Calculated properties

Q: What does DFT (r2SCAN) give for dissolved Os in rhodium monosilicide (RhSi) (Pnma) (rich limits set by the pure elements or spontaneous vacancies, ignoring other compounds) (remark: this method missed its lab check)?
A: The equilibrium activation energy for diffusion by the Rh vacancy mechanism, relative to its most stable site (Rh-rich limit) is 6.05 eV and the Q (V_Rh mechanism, equilibrium, Si-rich, from the most stable site) is 4.36 eV.